Calculated properties

| compound | symmetry | case | functional | theoretical Eg^dir [eV] |
|---|---|---|---|---|
| CdZn2S2Se | P63mc | (10-10) surface, 3.4 Å film | HSEsol | 3.202 |